* hexagonal silver aluminium oxide [P6₃/mmc]: PBEsol mean electron effective mass 0.49 m_e
* trigonal BiTeF [P3m1]: PBEsol+D3(BJ) (remark: doubtful: it relaxed to a cell whose proportions differ from the given one's by over 8%) mean electron effective mass 0.19 m_e
* tetragonal strontium tin oxide, +3% (001) biaxial strain: PBEsol mean electron effective mass 0.28 m_e
* rhombohedral In₃Al₂P₅ [R3m]: r2SCAN mean electron effective mass 0.37 m_e
* tetragonal NaAgTlAlS₄ [I-4], lattice fixed to that of CuAgTlAlS₄: mBJ mean electron effective mass 0.53 m_e
* triclinic C₅H₁₀N₂O₇P₂ [P-1]: HSE06+D3 (remark: doubtful) mean electron effective mass 7.30 m_e
* tetragonal perovskite potassium metaniobate, -1% (110) biaxial strain: HSE06 mean electron effective mass 0.42 m_e
* tetragonal AgNa₂VSe₄ [I-42m], lattice fixed to that of KNa₂VSe₄: LDA mean electron effective mass 0.42 m_e
* Xe [Fm-3m], at 4.5 GPa: LDA mean electron effective mass 0.44 m_e
* tetragonal BeSc₂SiN₄ [I-42m]: r2SCAN mean electron effective mass 0.51 m_e
* ZrGeO4 [I41/a], +4.5% shear strain between [100] and [001]: r2SCAN (remark: doubtful) mean electron effective mass 1.00 m_e
* triclinic Sc₃AuO₆ [P-1]: r2SCAN mean electron effective mass 1.72 m_e
* monoclinic C₁₀F₄N₄S₄ [P2₁/c], lattice fixed to that of C₁₀H₄N₄S₄: HSE06+D3(BJ) mean electron effective mass 2.35 m_e
* monoclinic digallium tetrabromide [Cm]: r2SCAN mean electron effective mass 0.75 m_e
* rhombohedral Al₆Sn₅ [R-3c]: LMBJ (remark: doubtful: the gap is so narrow that the bands may be inverted) mean electron effective mass 0.07 m_e
* monoclinic C₅RuSe₅ [C2/c], pressure: 2 GPa: PBEsol mean electron effective mass 4.60 m_e